According to HSE12, a (11-20) slab of Li2TlAsI6 (thickness: approx. 11 Å, indexing: ordered cell, substitution: Cl for outermost I) (remark: doubtful: a label or description may not fit the structure that was computed) has an ionization potential (IP) of 6.70 eV.
According to PBEsol, the (100) surface of Cd4MnS4Se (I-4) (slab thickness = 18.3 Å) has an electron affinity of 4.83 eV.